Calculated properties

Crystal & Space group & Method & Theoretical band gap Eg [eV] \\
\hline
NbTiN2 & P4/mmm & PBE & 0.00 \\
low kalsilite (KAlSiO4) & - & HSE06 & 6.36 \\